Compound	Functional	Excess surface free energy per unit area [J m⁻²]	Clearing potential Δμ<sub>clear</sub> [eV]	Distance in chemical potential to a phase boundary [eV]	E<sub>segr</sub> [eV]
C-doped Si(001) in Bi ambient (Δμ_Bi = −0.2 eV)	r2SCAN	0.701	-0.993	0.60	0.100